1. Cl10K3Tl7 (Cm): r2SCAN+rVV10 net magnetization 0.00 μB per atom
2. Br3CrCs (P6_3/mmc): r2SCAN+rVV10 net magnetization 0.00 μB per atom
3. chalcopyrite AgTe2Tl: r2SCAN+rVV10 net magnetization 0.00 μB per atom
4. Ba3Zr4SnO12 (R3m): DFT (r2SCAN) net magnetization 0.00 μB per atom